The band of the torsion of OH bonded to Si (mixed with the bend of OH bonded to Hf; one mode per cell) at the reacting site after the step Hf-O-H* + SiH3(NiPr2) → Hf-O-SiH3* + HNiPr2 (earlier: HfCl4 binds at O-H and loses Cl as HCl, then H2O replaces the grafted group's Cl with OH, releasing HCl (three times)) on α-cristobalite SiO2(101) with a single-silanol density of 4.9 nm⁻² (supercell cross-section 1.6 nm²) was studied in r2SCAN+rVV10 (remark: the product may have lower forms), where its share of the named motion in the band equals 47 %.